First-principles data

Compound  Symmetry  Theory  Calculated E_g [eV]
PdNi₂Al  P4/mmm  revTPSS  0.00